At the BEEF-vdW on rev-vdW-DF2 geometries level, an ordered monolayer of the phosphonic acid C11H25O4P (R-PO(OH)2 → RPO3H* + ½ H2, R = 11-hydroxyundecyl) on bare Pt(111) (4.28 molecules per nm², 2 per cell) (remark: not checked against measurements) shows a SAM formation energy per molecule vs the unfunctionalized surface and gas-phase precursor (negative if exothermic) of -1.10 eV and a substrate work function before coating of 5.92 eV.
According to rev-vdW-DF2, an ordered monolayer of the phosphonic acid C18H39O3P (R-PO(OH)2 → RPO3H* + ½ H2, R = octadecyl) on clean tungsten (110) surface (3.54 molecules/nm², 1 per cell) (remark: not checked against measurements) has a SAM formation energy per molecule vs the unfunctionalized surface and gas-phase precursor (negative if exothermic) of -4.11 eV, an areal reaction energy ΔE/A (uncoated surface and gas as reference, ΔE < 0 favorable) of -14.5 eV/nm² and a substrate work function before coating of 5.08 eV.
At the BEEF-vdW on rev-vdW-DF2 geometries level, an ordered monolayer of the phosphonic acid C11H26NO3P (R-PO(OH)2 → RPO3H* + H*, R = 11-aminoundecyl, H* on a surface anion) on unmodified GaN (10-10) surface (2.43 molecules/nm², 2 per cell) (remark: not checked against measurements; protons moved, so the layer isn't quite the equation's product) shows a SAM formation energy per molecule vs the unfunctionalized surface and gas-phase precursor (negative if exothermic) of -5.51 eV.
According to r²SCAN+rVV10 on rev-vdW-DF2 geometries, an ordered monolayer of the carboxylic acid C12H24O2 (R-COOH → RCOO* + H*, R = undecyl, H* on a surface anion) on bare rutile TiO2(110) (2.61 molecules per nm², 1 per cell) (remark: not checked against measurements; sensitive to the slab's thickness) has a SAM formation energy per molecule vs the unfunctionalized surface and gas-phase precursor (negative if exothermic) of -2.74 eV.
According to r²SCAN+rVV10 on rev-vdW-DF2 geometries, an ordered monolayer of C6H6O (R-OH → RO* + ½ H2, R = phenyl) on unmodified NiAl (110) surface (4.33 molecules/nm², 2 per cell) (remark: not checked against measurements) has a SAM formation energy per molecule vs the unfunctionalized surface and gas-phase precursor (negative if exothermic) of -1.15 eV and a substrate work function before coating of 4.86 eV.
At the rev-vdW-DF2 level, an ordered monolayer of the amine C4H11N (R-NH2 → RNH2*, R = butyl) on bare WC(0001), ending in W (5.47 molecules/nm², 2 per cell) (remark: not checked against measurements) shows a SAM formation energy per molecule vs the unfunctionalized surface and gas-phase precursor (negative if exothermic) of -1.29 eV, an areal reaction energy ΔE/A (uncoated surface and gas as reference, ΔE < 0 favorable) of -7.1 eV/nm² and a substrate work function before coating of 5.13 eV.
According to r²SCAN+rVV10 on rev-vdW-DF2 geometries, an ordered monolayer of the thiol C2H6S (R-SH → RS* + ½ H2, R = ethyl) on clean aluminum (111) surface (3.63 molecules/nm², 1 per cell) (remark: not checked against measurements; a thicker slab binds a little more weakly) has a SAM formation energy per molecule vs the unfunctionalized surface and gas-phase precursor (negative if exothermic) of -1.28 eV.
At the r²SCAN+rVV10 on rev-vdW-DF2 geometries level, an ordered monolayer of the phosphonic acid C7H9O3P (R-PO(OH)2 → RPO3H* + H*, R = benzyl, H* on a surface anion) on clean monoclinic HfO$_2$(-111) (2.29 molecules/nm², 1 per cell) (remark: not checked against measurements; protons moved, so the layer isn't quite the equation's product) shows a SAM formation energy per molecule vs the unfunctionalized surface and gas-phase precursor (negative if exothermic) of -4.52 eV.
According to BEEF-vdW on rev-vdW-DF2 geometries, an ordered monolayer of the thiol C11H22S (R-SH → RS* + ½ H2, R = undec-10-enyl) on bare Au(111) (3.92 molecules per nm², 2 per cell) (remark: not checked against measurements; without the metal adatoms that real thiolates bind; without the herringbone reconstruction) has a SAM formation energy per molecule vs the unfunctionalized surface and gas-phase precursor (negative if exothermic) of -0.70 eV.
At the r²SCAN+rVV10 on rev-vdW-DF2 geometries level, an ordered monolayer of the thiol C6H6S (R-SH → RS* + ½ H2, R = phenyl) on unmodified ZrN (100) surface (3.82 molecules/nm², 2 per cell) (remark: not checked against measurements) shows a SAM formation energy per molecule vs the unfunctionalized surface and gas-phase precursor (negative if exothermic) of -2.45 eV and a substrate work function before coating of 2.29 eV.
According to rev-vdW-DF2, an ordered monolayer of the carboxylic acid C12H24O3 (R-COOH → RCOO* + H*, R = 11-hydroxyundecyl, H* on a surface anion) on bare AlN(10-10) (2.59 molecules per nm², 2 per cell) (remark: not checked against measurements) has a SAM formation energy per molecule vs the unfunctionalized surface and gas-phase precursor (negative if exothermic) of -5.40 eV and an areal reaction energy ΔE/A (uncoated surface and gas as reference, ΔE < 0 favorable) of -14.0 eV/nm².
At the optB88-vdW on rev-vdW-DF2 geometries level, an ordered monolayer of C6H6O (R-OH → RO* + H*, R = phenyl, H* on a surface anion) on bare tetragonal SrTiO3(001), SrO-ended (2.2 molecules/nm², 2 per cell) (remark: not checked against measurements) shows a SAM formation energy per molecule vs the unfunctionalized surface and gas-phase precursor (negative if exothermic) of -2.22 eV.
At the r²SCAN+rVV10 on rev-vdW-DF2 geometries level, an ordered monolayer of the thiol C6H5F9S (R-SH → RS* + ½ H2, R = 1H,1H,2H,2H-perfluorohexyl) on bare RuAl(110) (3.19 molecules per nm², 2 per cell) (remark: not checked against measurements; r2SCAN+rVV10's magnetism here may be an artefact) shows a SAM formation energy per molecule vs the unfunctionalized surface and gas-phase precursor (negative if exothermic) of -2.86 eV and a substrate work function before coating of 4.82 eV.
At the optB88-vdW on rev-vdW-DF2 geometries level, an ordered monolayer of the carboxylic acid C5H10O2 (R-COOH → RCOO* + ½ H2, R = butyl) on clean rhenium (0001) surface (3.81 molecules/nm², 1 per cell) (remark: not checked against measurements) shows a SAM formation energy per molecule vs the unfunctionalized surface and gas-phase precursor (negative if exothermic) of -1.94 eV.
According to optB88-vdW on rev-vdW-DF2 geometries, an ordered monolayer of the sulfonic acid C18H38O3S (R-SO3H → RSO3* + H*, R = octadecyl, H* on a surface anion) on unpassivated (10-10) face of wurtzite ZnO (3.98 molecules/nm², 2 per cell) (remark: not checked against measurements) has a SAM formation energy per molecule vs the unfunctionalized surface and gas-phase precursor (negative if exothermic) of -4.77 eV.
According to r²SCAN+rVV10 on rev-vdW-DF2 geometries, an ordered monolayer of the carboxylic acid C19H38O2 (R-COOH → RCOO* + H*, R = octadecyl, H* on a surface anion) on uncoated rutile-phase SnO$_2$(110) (3.11 molecules/nm², 2 per cell) (remark: not checked against measurements; sensitive to the slab's thickness) has a SAM formation energy per molecule vs the unfunctionalized surface and gas-phase precursor (negative if exothermic) of -4.10 eV.
According to optB88-vdW on rev-vdW-DF2 geometries, an ordered monolayer of the alkyne C20H38 (R-C≡CH → RCC* + ½ H2, R = octadecyl) on unmodified TiN (100) surface (3.2 molecules/nm², 2 per cell) (remark: not checked against measurements) has a SAM formation energy per molecule vs the unfunctionalized surface and gas-phase precursor (negative if exothermic) of -2.53 eV.
According to optB88-vdW on rev-vdW-DF2 geometries, an ordered monolayer of the alkyne C20H38 (R-C≡CH → RCC* + ½ H2, R = octadecyl) on bare Rh(111) (4.02 molecules per nm², 1 per cell) (remark: not checked against measurements) has a SAM formation energy per molecule vs the unfunctionalized surface and gas-phase precursor (negative if exothermic) of -4.00 eV.
At the BEEF-vdW on rev-vdW-DF2 geometries level, an ordered monolayer of the sulfonic acid C12H26O3S (R-SO3H → RSO3* + ½ H2, R = dodecyl) on clean nickel (111) surface (4.81 molecules/nm², 1 per cell) (remark: not checked against measurements) shows a SAM formation energy per molecule vs the unfunctionalized surface and gas-phase precursor (negative if exothermic) of -1.50 eV and a substrate work function before coating of 5.28 eV.
According to rev-vdW-DF2, an ordered monolayer of the phosphonic acid C18H39O3P (R-PO(OH)2 → RPO3H* + H*, R = octadecyl, H* on a surface anion) on pristine (010) surface of β-Ga$_2$O$_3$ (1.46 molecules/nm², 1 per cell) (remark: not checked against measurements; the uncoated surface has a lower, rebuilt form; protons moved, so the layer isn't quite the equation's product) has a SAM formation energy per molecule vs the unfunctionalized surface and gas-phase precursor (negative if exothermic) of -5.49 eV and an areal reaction energy ΔE/A (uncoated surface and gas as reference, ΔE < 0 favorable) of -8.0 eV/nm².
At the r²SCAN+rVV10 on rev-vdW-DF2 geometries level, an ordered monolayer of the carboxylic acid C7HF5O2 (R-COOH → RCOO* + ½ H2, R = pentafluorophenyl) on clean cobalt (0001) surface (3.81 molecules/nm², 2 per cell) (remark: not checked against measurements) shows a SAM formation energy per molecule vs the unfunctionalized surface and gas-phase precursor (negative if exothermic) of -1.67 eV and a substrate work function before coating of 5.11 eV.
At the BEEF-vdW on rev-vdW-DF2 geometries level, an ordered monolayer of the alcohol C10H5F17O (R-OH → RO* + ½ H2, R = 1H,1H,2H,2H-perfluorodecyl) on bare Cu(100) (2.63 molecules per nm², 1 per cell) (remark: not checked against measurements) shows a SAM formation energy per molecule vs the unfunctionalized surface and gas-phase precursor (negative if exothermic) of -0.91 eV and a substrate work function before coating of 4.74 eV.
According to rev-vdW-DF2, an ordered monolayer of the alkyne C12H5F17 (Ge-H* + R-C≡CH → Ge-CH=CHR*, R = 1H,1H,2H,2H-perfluorodecyl) on (111)-oriented germanium passivated with one hydrogen atom on each topmost atom (2.89 molecules/nm², 2 per cell) (remark: not checked against measurements) has a SAM formation energy per molecule vs the unfunctionalized surface and gas-phase precursor (negative if exothermic) of -2.56 eV and an areal reaction energy ΔE/A (uncoated surface and gas as reference, ΔE < 0 favorable) of -7.4 eV/nm².
According to r²SCAN+rVV10 on rev-vdW-DF2 geometries, an ordered monolayer of the sulfonic acid C10H5F17O3S (R-SO3H → RSO3* + ½ H2, R = 1H,1H,2H,2H-perfluorodecyl) on clean tantalum (110) surface (3.72 molecules/nm², 2 per cell) (remark: not checked against measurements) has a SAM formation energy per molecule vs the unfunctionalized surface and gas-phase precursor (negative if exothermic) of -3.57 eV and a substrate work function before coating of 5.01 eV.
According to rev-vdW-DF2, an ordered monolayer of the thiol C18H38S (R-SH → RS* + H*, R = octadecyl, H* on a surface anion) on unmodified RuO$_2$ (110) surface (2.55 molecules/nm², 1 per cell) (remark: not checked against measurements; r2SCAN+rVV10's magnetism here may be an artefact; without spin, though the layer may be magnetic) has a SAM formation energy per molecule vs the unfunctionalized surface and gas-phase precursor (negative if exothermic) of -3.74 eV and an areal reaction energy ΔE/A (uncoated surface and gas as reference, ΔE < 0 favorable) of -9.5 eV/nm².
At the BEEF-vdW on rev-vdW-DF2 geometries level, an ordered monolayer of the phosphonic acid C6H7O3P (R-PO(OH)2 → RPO3* + H2, R = phenyl) on clean iridium (111) surface (4.49 molecules/nm², 2 per cell) (remark: not checked against measurements; a thicker slab probably binds a little more strongly) shows a SAM formation energy per molecule vs the unfunctionalized surface and gas-phase precursor (negative if exothermic) of -0.60 eV.
According to r²SCAN+rVV10 on rev-vdW-DF2 geometries, an ordered monolayer of the silanetriol C6H3F5O3Si (O-H* + R-Si(OH)3 → O-Si(OH)2R* + H2O, R = pentafluorophenyl) on OH-terminated 4H-SiC(0001), one OH per outermost Si atom (4.07 molecules/nm², 2 per cell) (remark: not checked against measurements; on the hexagonally stacked one of this polytype's two terraces; the silanes aren't cross-linked) has a SAM formation energy per molecule vs the unfunctionalized surface and gas-phase precursor (negative if exothermic) of -0.07 eV.
According to rev-vdW-DF2, an ordered monolayer of the carboxylic acid C19H38O2 (R-COOH → RCOO* + ½ H2, R = octadecyl) on bare Pd(111) (5.09 molecules per nm², 1 per cell) (remark: not checked against measurements; r2SCAN+rVV10's magnetism here may be an artefact) has a SAM formation energy per molecule vs the unfunctionalized surface and gas-phase precursor (negative if exothermic) of -1.63 eV, an areal reaction energy ΔE/A (uncoated surface and gas as reference, ΔE < 0 favorable) of -8.3 eV/nm² and a substrate work function before coating of 5.60 eV.
According to optB88-vdW on rev-vdW-DF2 geometries, an ordered monolayer of the amine C4H11N (R-NH2 → RNH2*, R = butyl) on unmodified TiC (100) surface (4.29 molecules/nm², 2 per cell) (remark: not checked against measurements) has a SAM formation energy per molecule vs the unfunctionalized surface and gas-phase precursor (negative if exothermic) of -1.26 eV.
According to BEEF-vdW on rev-vdW-DF2 geometries, an ordered monolayer of the thiol C18H38S (R-SH → RS* + ½ H2, R = octadecyl) on bare θ-TaN(0001), ending in Ta (5.38 molecules/nm², 2 per cell) (remark: not checked against measurements; the uncoated surface has a lower, rebuilt form) has a SAM formation energy per molecule vs the unfunctionalized surface and gas-phase precursor (negative if exothermic) of -3.30 eV.
At the optB88-vdW on rev-vdW-DF2 geometries level, an ordered monolayer of the alkene C6H12 (C-H* + R-CH=CH2 → C-CH2CH2R*, R = butyl) on diamond(111):H at full coverage (one H per topmost C atom) (3.65 molecules/nm², 1 per cell) (remark: not checked against measurements) shows a SAM formation energy per molecule vs the unfunctionalized surface and gas-phase precursor (negative if exothermic) of -0.72 eV.
At the optB88-vdW on rev-vdW-DF2 geometries level, an ordered monolayer of the thiol C18H38S (R-SH → RS* + ½ H2, R = octadecyl) on bare CoSi2(111), ending in a Si-Co-Si trilayer (4.1 molecules/nm², 2 per cell) (remark: not checked against measurements) shows a SAM formation energy per molecule vs the unfunctionalized surface and gas-phase precursor (negative if exothermic) of -3.33 eV.